DFT results

crystal  symmetry  case  theory  remark  result  experiment
tetragonal Mn3NNi  P4/mmm  -  PET-OMat-S (machine-learned potential)  -  lowest zone-center optical phonon frequency (negative if imaginary) 109.7 cm^-1  -
cubic As3In4P  P-43m  -  PET-OMat-S+D3(BJ) (machine-learned potential)  -  lowest zone-center optical phonon frequency (negative if imaginary) 47.85 cm^-1  -
ScInN2  R-3m  -2.25% uniaxial strain along [0001]  DFT (PBEsol)  -  lowest zone-center optical phonon frequency (negative if imaginary) 143.3 cm^-1; mean clamped-ion dielectric constant 9.069  -
tetragonal CCr2HfN2  I4/mmm  -  MACE-MPA-0 (machine-learned potential)  not the ground state  lowest zone-center optical phonon frequency (negative if imaginary) -81.16 cm^-1  -
PtAg3  Pm-3m  +2.25% biaxial strain in the (001) plane  SevenNet-l3i5 (machine-learned potential)  -  lowest zone-center optical phonon frequency (negative if imaginary) 95.98 cm^-1  -
PbGe2SiO8  C2  -  DFT (PBE)  -  lowest zone-center optical phonon frequency (negative if imaginary) 67.00 cm^-1  -
rhombohedral Ge4Se5Sn  R-3m  -  MACE-MPA-0 (machine-learned potential)  -  lowest zone-center optical phonon frequency (negative if imaginary) -31.08 cm^-1  -
orthorhombic HfPdSi  Pnma  -  DFT (PBE)  -  lowest zone-center optical phonon frequency (negative if imaginary) 91.79 cm^-1  -
trigonal NiPd  P-3m1  -  SevenNet-l3i5 (machine-learned potential)  -  lowest zone-center optical phonon frequency (negative if imaginary) 38.97 cm^-1  -
orthorhombic GaIn3NSb3  Pmm2  -  DFT (PBEsol)  -  lowest zone-center optical phonon frequency (negative if imaginary) 28.19 cm^-1  -
3C-CSi  -  under biaxial strain of -3% in the (001) plane, other dimensions fixed  SCAN  -  lowest zone-center optical phonon frequency (negative if imaginary) 838.5 cm^-1  -
CdSnS2  P4mm  -  rev-vdW-DF2  -  lowest zone-center optical phonon frequency (negative if imaginary) -70.52 cm^-1  -
hexagonal MoSe2Te2W  P-6m2  -  rev-vdW-DF2  -  lowest zone-center optical phonon frequency (negative if imaginary) 23.99 cm^-1  -
B1 InN  -  biaxially strained by +1.5% in the (001) plane  GFN1-xTB (tight binding)  -  lowest zone-center optical phonon frequency (negative if imaginary) 225.3 cm^-1  -
MoTe2  -  sheet  DFT (LDA)  -  lowest zone-center optical phonon frequency (negative if imaginary) 119.9 cm^-1  -
rhombohedral PbSn  R-3m  biaxially strained by +1.5% in the (10-10) plane  DFT (PBE)  -  lowest zone-center optical phonon frequency (negative if imaginary) 25.54 cm^-1  -
rhombohedral BiCsLi6O6  R-3m  -  MACE-MPA-0 (machine-learned potential)  -  lowest zone-center optical phonon frequency (negative if imaginary) 80.39 cm^-1  -
trigonal C5GeSi5Sn  P3  -  PET-OMat-S (machine-learned potential)  -  lowest zone-center optical phonon frequency (negative if imaginary) 139.2 cm^-1  -
rhombohedral Bi2O6PbSn  R32  -  MACE-MPA-0 (machine-learned potential)  -  lowest zone-center optical phonon frequency (negative if imaginary) -115.6 cm^-1  -
Ta3NbN4  Pmm2  -  PET-OMat-S (machine-learned potential)  -  lowest zone-center optical phonon frequency (negative if imaginary) 141.9 cm^-1  -
HfSiO4  I-4m2  -  DFT (PBE)  -  lowest zone-center optical phonon frequency (negative if imaginary) 115.8 cm^-1; mean clamped-ion dielectric constant 3.863  HfSiO4 (phase not stated): electronic permittivity 3.8
MgCdNF  P3m1  at 3 GPa  DFT (PBEsol)  -  lowest zone-center optical phonon frequency (negative if imaginary) 64.16 cm^-1  -
inverse perovskite Ca3OSn  -  under biaxial strain of +1.5% in the (001) plane, other dimensions fixed  DFT (PBE)  -  lowest zone-center optical phonon frequency (negative if imaginary) 102.2 cm^-1  -
tetragonal Ag9InSbSn  P4mm  -  SevenNet-l3i5 (machine-learned potential)  -  lowest zone-center optical phonon frequency (negative if imaginary) 27.63 cm^-1  -
trigonal S  P3_221  -  PET-MAD-S 1.6 (machine-learned potential)  doubtful: it relaxed to a cell whose proportions differ from the given one's by over 8%  lowest zone-center optical phonon frequency (negative if imaginary) 93.26 cm^-1  -
tetragonal AlGaIn2Sb4  I-4  -  PET-OMat-S (machine-learned potential)  -  lowest zone-center optical phonon frequency (negative if imaginary) 44.28 cm^-1  -
monoclinic Ag2AsFO3  C2/c  -  SevenNet-0 (machine-learned potential)  -  lowest zone-center optical phonon frequency (negative if imaginary) 16.91 cm^-1  -
tetragonal AlAs5Ga4  I-4m2  -  GFN1-xTB (tight binding)  -  lowest zone-center optical phonon frequency (negative if imaginary) 48.74 cm^-1  -
tetragonal CuO2Sn  P4mm  -  DFT (LDA)  -  lowest zone-center optical phonon frequency (negative if imaginary) 157.5 cm^-1  -
rhombohedral As4Ga5P  R3m  -  GFN1-xTB (tight binding)  -  lowest zone-center optical phonon frequency (negative if imaginary) 37.89 cm^-1  -
HfZr2Si3C6  P31m  -  MACE-MPA-0 (machine-learned potential)  -  lowest zone-center optical phonon frequency (negative if imaginary) 85.77 cm^-1  -
tetragonal CrN2Zr  P4/mmm  -  PET-OMat-S (machine-learned potential)  -  lowest zone-center optical phonon frequency (negative if imaginary) 131.5 cm^-1  -